Calculated properties

Sn-site vanadium in Sn2GeS2Se4 (#12) (1 in every 6 substituted) was studied in vdW-DF2, where its calculated energy gap between occupied and unoccupied states equals 0.000 eV.

Within DD-r2SCANH, Bi_S in GdCsS2 (#194) (1 in every 16 substituted) is found to have a calculated energy gap between occupied and unoccupied states of 0.000 eV and a max. atomic spin moment ms of 6.819 μB.

P_Cu in anti-ReO3 copper(I) nitride (1 in every 24 substituted) was studied in HSE (remark: doubtful: a missing or small moment may come from starting with too little spin, or none), where its calculated energy gap between occupied and unoccupied states equals 0.000 eV.

Within GGA-PBEsol, Rh substituting for Cu in chalcopyrite CuInS2 (I-42d) (1 in 8) (remark: doubtful: the moment doesn't fit the electron count, so bands are partly filled on this k-mesh) is found to have a calculated energy gap between occupied and unoccupied states of 0.000 eV.

Within HSE06+D3(BJ), Sb substituting for Se (site 7 of 7) in Hf3ZrSSe7 (P3m1) (1 in 21) is found to have a calculated energy gap between occupied and unoccupied states of 0.000 eV.

Neutral V_O (site 1 of 3) in IrSr3O6 (#14) (supercell size: 40 atoms) was studied in GGA-PBEsol (remark: not the ground state), where its calculated energy gap between occupied and unoccupied states equals 0.000 eV.

A neutral Sn-on-Pd antisite in PdSnS (Pca21) (24-atom cell) was studied in HSE, where its calculated energy gap between occupied and unoccupied states equals 0.000 eV.

Sb_Si in In2Ag2SiS6 (#9) (1 in every 4 substituted) was studied in GGA-PBEsol, where its calculated energy gap between occupied and unoccupied states equals 0.000 eV.

Within r²SCAN, neutral V_As in Fr2GeAs2 (#15) (supercell size: 30 atoms) is found to have a calculated energy gap between occupied and unoccupied states of 0.479 eV.

In5Ga2As7 (P1) was studied in GGA-PBEsol, where its calculated energy gap between occupied and unoccupied states equals 0.000 eV.

A neutral Ga-on-Ru antisite in RuGaF6 (R-3) (32-atom cell) was studied in B3LYP, where its calculated energy gap between occupied and unoccupied states equals 2.869 eV, its net spin magnetization integrated over the cell equals 3 μB and its max. atomic spin moment ms equals 0.737 μB.

Within HSE, Ir_In in thortveitite-type indium germanate (#12) (1 in every 6 substituted) is found to have a calculated energy gap between occupied and unoccupied states of 1.916 eV.

A neutral O vacancy (site 2 of 8) in Cd3Ga2HfO8 (Cm) (28-atom cell) was studied in HSE12, where its calculated energy gap between occupied and unoccupied states equals 1.278 eV.

ordered InP0.5As0.5 (#146) was studied in DFT-LDA, where its calculated energy gap between occupied and unoccupied states equals 0.000 eV.

A neutral Si vacancy (site 5 of 5) in SiGe (Imm2) (32-atom cell) was studied in GGA-PBEsol, where its calculated energy gap between occupied and unoccupied states equals 0.000 eV.

In_Ga (site 6 of 6) in Ga6NP2As3 (#6) (1 in every 12 substituted) was studied in TM, where its calculated energy gap between occupied and unoccupied states equals 0.000 eV.

Within DSH, Zr_Sc in ScSi2TaO8 (#82) (1 in every 4 substituted) is found to have a calculated energy gap between occupied and unoccupied states of 0.000 eV, a net spin magnetization integrated over the cell of 1 μB and a max. atomic spin moment ms of 0.137 μB.

Within r2SCAN+rVV10, Ni_Ag in Ag3Na2KP2 (#166) (1 in every 12 substituted) is found to have a calculated energy gap between occupied and unoccupied states of 0.077 eV.

F_O in double perovskite UMgBa2O6 (1 in every 18 substituted) was studied in DD-RSH-CAM, where its calculated energy gap between occupied and unoccupied states equals 4.089 eV, its net spin magnetization integrated over the cell equals 1 μB and its max. atomic spin moment ms equals 1.107 μB.

Within sX-LDA, InCu4La (#216) is found to have a calculated energy gap between occupied and unoccupied states of 0.016 eV.

Within HSE, Ir_Si in chalcopyrite zinc silicon arsenide (1 in every 8 substituted) is found to have a calculated energy gap between occupied and unoccupied states of 0.000 eV.

Neutral V_Sc (site 2 of 3) in ordered Sc0.75In0.125Al0.125N (#111) (supercell size: 32 atoms) was studied in PBE0-1/3, where its calculated energy gap between occupied and unoccupied states equals 0.000 eV.

Within DD-RSH-CAM, neutral V_O (site 3 of 4) in Ti2HfMgO7 (#5) (supercell size: 33 atoms) is found to have a calculated energy gap between occupied and unoccupied states of 3.998 eV.

Neutral Ta_i in tantalum phosphide (#109) (supercell size: 36 atoms) was studied in r²SCAN, where its calculated energy gap between occupied and unoccupied states equals 0.000 eV.

Within HSE, Ag_Cd in rocksalt cadmium selenide (1 in every 16 substituted) is found to have a calculated energy gap between occupied and unoccupied states of 0.000 eV.

Within GGA-PBEsol, Te substituting for Zn in ZnSiO3 (Ibam) (1 in 8) is found to have a calculated energy gap between occupied and unoccupied states of 1.594 eV.

Within GGA-PBEsol, Si_Ge in FeRuCrGe (#160) (1 in every 8 substituted) is found to have a calculated energy gap between occupied and unoccupied states of 0.129 eV.

Neutral Sb_In (site 6 of 6) in GaIn6P6Sb (#8) (supercell size: 42 atoms) was studied in GGA-PBEsol (remark: doubtful: it relaxed to a cell whose proportions differ from the given one's by over 8%), where its calculated energy gap between occupied and unoccupied states equals 0.000 eV.

Within r2SCAN+rVV10, Sn_Nb in niobium oxide arsenate (#85) (1 in every 4 substituted) (remark: doubtful: the cell's symmetry or starting geometry may have kept it from a lower structure) is found to have a calculated energy gap between occupied and unoccupied states of 0.000 eV.

Pd_Ta in tantala (#65) (1 in every 8 substituted) was studied in HLE17, where its calculated energy gap between occupied and unoccupied states equals 0.063 eV.

Within evGW@r2SCAN, neutral V_O in Cu4La4O4SSe3 (#99) (supercell size: 32 atoms) is found to have a calculated energy gap between occupied and unoccupied states of 2.210 eV.

Within r²SCAN, Ge_O in rutile stannic oxide (#136) (25% Ge doping) is found to have a calculated energy gap between occupied and unoccupied states of 0.000 eV.